Simulation summary

PdRe2O8 (space group C2, monoclinic) / vdW-DF3-opt2 / magnetic moment 0.00 Bohr magnetons per atom